Simulation summary

According to PBEsol, K2NaLiAg4I8 [P222] (remark: doubtful: the cell and its end members may not have kept one structure) has a formation energy referenced to the I222 phases of KLiAg$_2$I$_4$ and KNaAg$_2$I$_4$ of 4.788 meV per atom.